First-principles data

Task: estimate the HLE17 result for a 2D form of ZrReS₄ (zirconium rhenium sulfide).
Answer: DOS within ~0.4 eV of EF 0.481 states/eV per atom

Q: What does HSE give for the point defect Y_Ba (8-fold site) in Ba₆Ni₅O₁₅ (barium nickel oxide) [R32] (1-in-6 replacement)?
A: The calculated widest band gap in the vicinity of the Fermi level is 2.547 eV, the calculated E_LUMO − E_HOMO is 2.547 eV, the total spin moment per cell is 5 Bohr magnetons and the largest atomic spin magnetic moment is 1.947 Bohr magnetons.

Task: estimate the PBEsol+SOC result for an intermetallic MnIr₂Al₄(0001) slab [R3̄m] (film 6.7 angstroms in thickness) (remark: doubtful).
Answer: net magnetization 0.44 μ_B/atom

Q: What does r2SCAN+SOC give for Sn substituting for Al (11-fold site) in δ-Al3Ni2 [P-3m1] (1 in 18)?
A: The DOS within ~0.4 eV of EF is 0.253 states/eV per atom.

Task: estimate the PBEsol+DMFT result for a (001) slab of ZrCoSi (zirconium cobalt silicide) [Pnma] (film 7.0 angstroms in thickness).
Answer: largest lasting magnetic moment of any d shell in the paramagnetic regime 0.303 Bohr magnetons, highest instantaneous on-site magnetic moment of the d electrons 1.425 Bohr magnetons and quasiparticle mass enhancement factor m*/mb 1.259

Q: What does HSE give for Ga₂AlAs₃ (gallium aluminum arsenide) [P31m]?
A: The atomic volume is 22.9 Å^3/atom.

Q: What does MACE-MPA-0 (machine-learned potential) give for intermetallic Mo₃W₃Ir₄Ni₂ [Imm2]?
A: The atomic volume is 14.4 Å^3/atom.

Q: What does BEEF-vdW give for Hf₂Ta₃Mo₃C₈ (hafnium tantalum molybdenum carbide) [P1]?
A: The DOS within ~0.4 eV of EF is 0.312 states/eV per atom.

Q: What does HISS give for the (110) surface of Pt3Cu2 [P4/m] (17.2 Å film)?
A: The DOS within ~0.2 eV of EF is 0.487 states/eV per atom.

Q: What does HSE give for a (100) slab of SrZnSb₂ (strontium zinc antimonide) [I4/mmm] (film 4.4 angstroms in thickness)?
A: The calculated Eg^dir is 0.842 eV.

Q: What does HSE06+D3(BJ) give for V₂Pt₃S₃Se₇ [Cm] (remark: doubtful: it includes the strain energy of another functional's geometry)?
A: The formation energy per atom is -0.62 eV/atom.

Q: What does MACE-MPA-0 (machine-learned potential) give for the neutral point defect V_Se (site 1 of 3) in ordered MoSe₁.₅Te₀.₅ [R3m] (24-atom supercell, referenced to the pure elements) (remark: doubtful: it includes the strain energy of another functional's geometry)?
A: The formation energy is 2.57 eV.

Q: What does HSE give for Rb2LiCdF6 [Fm-3m]?
A: The DOS within ~0.4 eV of EF is 0.434 states/eV per atom.

Q: What does HISS+SOC give for an intermetallic Pt₂CuGa(100) slab [I4/mmm] (film 7.9 angstroms in thickness)?
A: The DOS within ~0.2 eV of EF is 0.274 states/eV per atom.

Task: estimate the HSE result for the (101) surface of CaZn4Al2 [I4/mmm] (4.1 Å film).
Answer: DOS within ~0.2 eV of EF 0.447 states/eV per atom

Q: What does GGA-PBEsol give for a (110) slab of Nb₅Te₄ (niobium telluride) [I4/m] (film 14.5 angstroms in thickness)?
A: The surface energy γ is 0.51 J/m².

Q: What does HSE give for intermetallic Fe₃PdPtNi₂ [P1̄]?
A: The calculated band gap is 0.00 eV.

Task: estimate the r²SCAN result for the neutral point defect Nᵢ in Y₂Pt₈P (yttrium platinum phosphide) [Cm] (33-atom host supercell).
Answer: greatest distance moved by any host atom 0.264 Å

Q: What does r²SCAN give for intermetallic Sc₃Ru₂Cu [P4/mmm]?
A: The unit cell dimension a is 3.240 Å, the cell length c is 9.512 Å, the theoretical density is 6.660 g/cm^3, the mean nearest-neighbour (NN) spacing is 2.752 Å and the mean nearest-neighbour (NN) distance of copper for a coordination number of 14 is 2.990 Å.

Q: What does r²SCAN give for a (001) slab of MgCo₄Ge₆ (magnesium cobalt germanide) [I4̄2m] (film 4.3 angstroms in thickness)?
A: The surface energy γ is 1.59 J/m².

Task: estimate the HSE06+D3(BJ) result for the neutral point defect V_Hf (next to 2 S and 4 Se) in HfZrS₂Se₂ [P2/m] (24-atom host supercell).
Answer: calculated widest band gap in the vicinity of the Fermi level 1.196 eV and calculated E_LUMO − E_HOMO 1.196 eV

Q: What does HSE give for an orthorhombic GdF₃(010) slab (film 10.4 angstroms in thickness)?
A: The EA is 1.52 eV.

Q: What does r²SCAN give for an intermetallic Au₃Ga₂Al(001) slab [Pmmn] (film 10.5 angstroms in thickness)?
A: The E_vac − EF is 4.13 eV.

Task: estimate the HISS+SOC result for a (100) slab of CaZrV₂O₈ (calcium zirconium vanadium oxide) [I4̄m2] (film 7.0 angstroms in thickness).
Answer: EA 4.08 eV